Calculated properties

| Formula | Space group | Functional | Remark | Energy of mixing from RhPt2Cu5 and RhPt2Ni5 in the I4/mmm structure [meV/atom] |
|---|---|---|---|---|
| monoclinic Cu2Ni3Pt2Rh | #12 | HISS | doubtful: it includes the strain energy of another functional's geometry | 275.0 |